| Formula | Symmetry | Case | Theory | Remark | Result |
|---|---|---|---|---|---|
| the aqueous oxidation of the Si-Si bond of Si(OH)3-Si(SiH3)2GeH3 (a cluster model of SiGe) by H2O2 | - | 3 further explicit waters, etchant at 1 mol/L, an alternative to the lowest path found, multistep oxidation | PBE0-D3(BJ)/SMD//B3LYP-D4 | this method missed its lab check | Gibbs energy barrier at 25 °C (largest rise from the reactants or any minimum reached first) 89.6 kJ/mol |
| Pd substituting for Al at the (112)[1-10] symmetric tilt grain boundary in θ-CuAl2 | - | substituting for Al 0.9 Å from the boundary plane, one solute atom per 0.83 nm² | r2SCAN | not checked against measurements | segregation energy from a substitutional site in bulk CuAl2 (negative if bound) -0.76 eV |
| a-InGaZnO4 model prepared by cooling at 3 K/ps | - | O atom (neighbours Ga at 1.87 Å (which has 4 O), Ga at 1.95 Å (6 O), In at 2.07 Å (5 O)), defect-free, melt-quenched sample 5, broadened by 1 eV, energy scale aligned to the experimental peak of ZnO | LAK with a full core hole on r2SCAN geometries | such values missed their lab check; a learned potential made the glass | onset of the O K-edge absorption (where the cross-section reaches 0.25 Mb) 532.15 eV; centroid of the O K-edge absorption (over 528 to 548 eV) 538.66 eV; peak energy of the O K-edge absorption (1st of 4 peaks) 535.1 eV; peak energy of the O K-edge absorption (2nd of 4 peaks) 537.2 eV; peak energy of the O K-edge absorption (3rd of 4 peaks) 540.4 eV; peak energy of the O K-edge absorption (4th of 4 peaks) 547.0 eV |
| zinc-blende AlAs | - | Re_Al | r2SCAN with HSE06 band edges | spin-orbit coupling matters here, and is left out; less sure for a partly filled d or f shell | transition level above valence band (+2/+1) 0.36 eV; transition level below conduction band (+2/+1) 1.73 eV; transition level above valence band (+1/0) 0.84 eV; transition level below conduction band (+1/0) 1.25 eV |
| In2O3 with an amorphous structure | - | In atom (bonded to 4 O and 1 H; to 5 O without the defect; 1.96 Å from the defect) at interstitial H (charge -1; as H on metal; nearest metals In at 1.9 Å, In at 2.0 Å, In at 2.9 Å, In at 3.3 Å and In at 3.4 Å) | r2SCAN | not checked against measurements; a learned potential made the glass; the structure isn't a minimum in HSE06; usually not the lowest form at this charge; without the cell's charged background, about 0.2 eV higher per unit of positive charge; with the core hole its sign may differ | initial-state In 1s binding-energy shift (relative to its element's mean in the defect-free film) 0.10 eV; initial-state In 1s binding-energy shift (relative to the same atom without the defect) -0.25 eV |
| S substituting for Si at the coincidence interface of C54 TiSi2(001) with N-terminated TiN(111) | - | one solute atom per 1.38 nm², matched at 7:19 surface cells, rotated by 4.2°, TiN strained by -3.1% and -3.6%, with a the shortest axis and c the longest | PBEsol | the same calculation in r2SCAN missed its lab check; an idealized interface, with no sites tried inside the TiN; may depend strongly on the coverage; the conductor would break within itself first; the fracture surfaces are metastable | Rice-Wang change in the work of separation per solute atom (negative if embrittling) (solute on the TiSi2 fracture surface) -1.77 eV |
| SiH2I2 on bare wurtzite-structured ZnO(10-10) | - | coverage 0.75 per nm², reacted: split into SiH2I (on O and Zn) and I (on Zn), 1 I-Si bond opened | rev-vdW-DF2//r2SCAN+rVV10 | not checked against measurements; other products may be lower | reactive adsorption energy from the gas (negative if exothermic) -2.93 eV |
| reaction Rh(hfac)(CO)2* → Rh(hfac)(CO)* + CO* on Rh(111) precovered with 4.5 C2H5 per nm² | - | 1.57 nm² cell, hfac: hexafluoroacetylacetonate | harmonic transition-state theory on optB88-vdW//rev-vdW-DF2 | the same calculation in rev-vdW-DF2 missed its lab check on clean surfaces' barriers; may be too fast, as any rise to the separated fragments isn't counted | log10 of the forward rate constant in s⁻¹ (200 °C) 11.1; log10 of the forward rate constant in s⁻¹ (300 °C) 11.4; log10 of the forward rate constant in s⁻¹ (400 °C) 11.6; log10 of the reaction probability per collision from the gas (300 °C, if the layer doesn't block it) 0.0 |
| NiCl2(10-14) carrying one additional NiCl2 formula unit | - | reaction NiI* + Cl* → NiClI(g) at the added Ni atom (originally bonded to 4 Cl), 1.44 nm² surface cell | ωB97M-V//r2SCAN+rVV10 | not checked against measurements | desorption energy of the etch product 1.56 eV |
| aqueous reduction half-cell reaction [WOF3(H2O)2] + H⁺ + e⁻ ⇌ [WF3(OH)(H2O)2] | - | - | PBE0-D3(BJ)/SMD//B3LYP-D4 with 12 explicit outer waters | the method's mean absolute error on like measurements is 0.19 V | standard reduction potential vs SHE -0.78 V |
| diffusion of the pair of substitutional B and a vacancy on Si sites along the Σ11 (113)[1-10] symmetric tilt grain boundary in fluorite CoSi2 | - | - | PBEsol | not checked against measurements | segregation energy from the same defect in bulk CoSi2 (negative if bound) -2.30 eV |
| hexagonal VSi2 | P6_222 | random distribution of silicon vacancies, starting from ferromagnetic order, with defects on 9% of silicon positions, or 5.8 out of 100 sites in the crystal | PBEsol | - | mean size of an atom's magnetic moment 0.00 μB; largest size of an atom's magnetic moment 0.14 μB |
| 4H-SiC | P6_3mc | Mg_Si-F_i, 4H polytype, charge +1, spin 1, on the quasi-cubic site of Si, about Cs symmetry, nucleus: Mg with 1 F at 1.78 Å, 4 C at 2.03 to 2.23 Å and 3 Si at 2.55 to 2.58 Å, part of the defect, 2.12 Å from the atom with the most spin | DD-PBE0 on HSE06 geometries | the isotropic part lacks core polarization | isotropic ²⁵Mg hyperfine coupling a 4.41 MHz; axial ²⁵Mg hyperfine coupling b (A∥ = a + 2b) 1.67 MHz |
| alpha-Al2O3 | - | Cr_Al, charge +1, spin 1, about C1 symmetry, nucleus: O with 1 Cr at 1.85 Å and 3 Al at 1.89 to 2.03 Å, 1.85 Å from the atom with the most spin | PBEsol on HSE06 geometries | - | isotropic ¹⁷O hyperfine coupling a 2.81 MHz; axial ¹⁷O hyperfine coupling b (A∥ = a + 2b) -3.45 MHz; quadrupole coupling eQVzz/h of ¹⁷O -2.50 MHz; net spin on the atom (in its Voronoi cell) 0.023 electrons |
| the reaction Mo(PF3)2* → Mo(PF3)* + PF3* on Mo/Si-terminated tetragonal MoSi2(110) | - | - | harmonic transition-state theory on RPBE//rev-vdW-DF2 | a ligand is bound by another atom than usual; no saddle was found on the path | log10 of the forward rate constant in s⁻¹ (200 °C) 12.4; log10 of the forward rate constant in s⁻¹ (300 °C) 12.7; log10 of the forward rate constant in s⁻¹ (400 °C) 12.8; log10 of the backward rate constant in s⁻¹ (300 °C, per site at unit coverages) 10.7 |
| vacancy on the Ga site near the interface of SiO2 and GaN (1-100) | - | in the GaN, 0.6 Å away from interface 2, site bonded to 3 nitrogen and 1 oxygen atoms | HSE06 | one site in one model; a metastable level; includes a wider rearrangement of the stack; the carrier is trapped on other atoms nearby; not converged with the cell's size; this method missed its lab check; includes rebonding | vertical level above valence band of GaN (charge +2 to +1) 1.89 eV; relaxation energy after the vertical transition (charge +2 to +1) 1.25 eV; vertical level above valence band of GaN (charge +1 to +2) -0.17 eV; relaxation energy after the vertical transition (charge +1 to +2) 0.80 eV; mass-weighted displacement ΔQ between the charge states (+2/+1) 5.2 amu^½ Å |
| pristine tetragonal W2N (001), isostructural with β-Mo2N | - | ordered monolayer of the phosphonic acid C4H11O3P (R-PO(OH)2 → RPO3H* + ½ H2, R = butyl), grafting density 3.64 molecules/nm², 2 per simulation cell | optB88-vdW on rev-vdW-DF2 geometries | not checked against measurements; noisy by about 0.05 eV | work function of the uncoated surface 4.23 eV |
| amorphous ternary oxide containing indium and zinc in a mole ratio of 1 to 2 | - | Zn atom (bonded to 4 O and 1 H; to 5 O without the defect; 1.91 Å from the defect) at an O vacancy holding two H (charge +2; as one H on metal and a hydroxyl; the missing O was bonded to 2 In and 2 Zn; nearest metals In at 2.1 Å, Zn at 2.1 Å, Zn at 2.4 Å, In at 2.8 Å and Zn at 3.0 Å) | LAK on r2SCAN geometries | such values missed their lab check; a learned potential made the glass | quadrupole coupling C_Q of ⁶⁷Zn 9.1 MHz |
| cubic BN (F-43m) with Si on 1.56% of the B sites (1.3×10²¹ cm⁻³) | - | periodic array of neutral dopants, at the undoped r2SCAN lattice, no spin-orbit coupling | LAK on r2SCAN geometries | the same calculation in HSE06 missed its lab check | Fermi level above the valence band edge 5.839 eV; optical effective mass of the electrons 0.428 m_e; unscreened plasma energy 2.07 eV |
| the gas-phase dissociation TeH(NHtBu) → TeH + NHtBu | - | - | ωB97M-V//ωB97X-D3(BJ) | not checked against measurements | bond dissociation energy at 0 K 1.91 eV |
| freestanding Hf0.5Zr0.5O2 membrane with (101) faces and 8 cation layers, derived from the polar oIII polymorph (Pca2_1) | - | P ∥ c, alternating Hf/Zr planes, 3 HF(ads)/37 Å² on each face | r2SCAN+rVV10 | not checked against measurements; it may have no barrier to the lower form; only metastable | effective coordination number in cation layer 7 (counted from the polarization's positive face) 6.7; effective coordination number in cation layer 8 (counted from the polarization's positive face) 6.3 |
| the reaction Ru(EtCp)2* → Ru(cyclo[C(CHCH3)CHCHCHCH])(EtCp)* + H* on Ru(0001) | - | - | harmonic transition-state theory on rev-vdW-DF2 | this method missed its lab check on barriers; an adsorbate's ring lies on the surface, and has nearly left its metal | log10 of the backward rate constant in s⁻¹ (300 °C, per site at unit coverages) -7.9 |
| the aqueous cleavage of the Si-O bond of Si(OH)F2-OSiH3 (a cluster model of SiO2) by OH⁻ | - | 1 further explicit water, etchant at 1 mol/L, associative path | LC-ωPBE-D3(BJ)/SMD//B3LYP-D4 | this method missed its lab check; the change with temperature is unreliable; with so few waters the barrier may be far off | log10 of the Eyring rate per bond in s⁻¹ (80 °C, 1 mol/L of etchant) 2.6 |
| isolated Cu atom adsorbed at the B-type ledge of Mg(0001) (triangular microfacet geometry) | - | - | RPBE | the adatom is metastable, as it's lower once it enters or rearranges the surface | energy at the step's foot relative to the terrace -0.627 eV |
| orthorhombic NiSi | Pnma | cadmium hopping between interstitial positions, lattice constants ordered as b < a < c | RPBE on r2SCAN geometries | not checked against measurements | migration barrier (along [010]) 1.96 eV; migration barrier (in all three dimensions) 2.32 eV; solution energy at the highest saddle (against bulk Cd) 5.33 eV |
| bare ZrN(100) | - | ordered monolayer of the amine C4H11N (R-NH2 → RNH2*, R = butyl), 3.82 molecules per nm², 2 per cell | BEEF-vdW on rev-vdW-DF2 geometries | this kind of calculation missed its lab check; such changes were mostly too negative; its size may be too small, as electrons can leak through the layer | change in work function on coating -0.62 eV |
| ferroelectric LiNbO3 | R3c | Sr on Nb's site | HSE06 | - | highest stable charge 3 e; lowest stable charge -3 e |
| orthorhombic Mo2C | Pbcn | Hf impurity, chemical potentials bounded by the elemental phases or spontaneous vacancy formation, competing compounds not considered | r2SCAN | this method missed its lab check | equilibrium activation energy of diffusion by Mo vacancies, from its most stable site (Mo-rich) 5.08 eV; equilibrium activation energy of diffusion by Mo vacancies, from its most stable site (C-rich) 4.82 eV |
| product complex of the gas-phase protolysis Ta((CH3)3CN)(N(CH3)2)3 + H2O2 → Ta((CH3)3CN)(N(CH3)2)2(OOH) + HN(CH3)2 | - | in the singlet electronic state | ωB97X-D3(BJ) | - | H-N distance (bond that the reaction forms) 1.02 Å; H-N Mayer bond order (bond that the reaction forms) 0.95 |
| Ge dangling bond backed by two Si and one Ge near the interface of SiO2 on relaxed Si0.75Ge0.25(001) | - | 0.9 Å into the Si0.75Ge0.25 from interface 1, total charge 0, reaction: Ge• + H2O → Ge-OH + H | HSE06 + transition-state theory with a kT/h prefactor | one path at one site in one model; the released atom ends up bonded, not free; an end point may not be fully relaxed; not checked against measurements | log10 of the zero-point-corrected forward rate per second (at 125 °C) 4.3; log10 of the zero-point-corrected forward rate per second (at 400 °C) 8.1; log10 of the zero-point-corrected reverse rate per second (at 125 °C) 5.1; log10 of the zero-point-corrected reverse rate per second (at 400 °C) 8.5 |
| amorphous In-Ga-Zn oxide (In:Ga:Zn = 4:1:1) | - | Zn atom (bonded to 4 O; 3.59 Å from the defect) at interstitial H (charge -1; as a hydroxyl; nearest metals In at 2.4 Å, Ga at 2.5 Å, In at 2.5 Å, In at 2.6 Å and Zn at 2.7 Å) | r2SCAN | such values missed their lab check; a learned potential made the glass; it may ionize in a larger cell; metals trap two of the electrons, and in HSE06 such forms are almost never as stable as charge +1; includes a lasting rearrangement of the glass | quadrupole coupling C_Q of ⁶⁷Zn 8.2 MHz; field-gradient asymmetry η 0.36 |
| amorphous phase of In-Ga-Zn-O with 1:2:1 cation stoichiometry | - | Ga atom (bonded to 5 O; to 6 O without the defect; 3.73 Å from the defect) at interstitial H (charge -1; as a hydroxyl; nearest metals Zn at 2.3 Å, Zn at 2.4 Å, Zn at 2.6 Å, Ga at 2.8 Å and Ga at 3.5 Å) | r2SCAN | such values missed their lab check; a learned potential made the glass; metals trap two of the electrons, and in HSE06 such forms are almost never as stable as charge +1; includes a lasting rearrangement of the glass | quadrupole coupling C_Q of ⁷¹Ga 14.6 MHz; field-gradient asymmetry η 0.26 |